AuCu3-type ScIn3 in Pm-3m, (111) surface, 10.3 Å film | WC (remark: doubtful: it includes the strain energy of another functional's geometry) | surface energy per unit area: 0.75 J/m^2
Au3In2Ga4 in P-3m1 | GGA-PBEsol | calculated VBM–CBM gap: 0.00 eV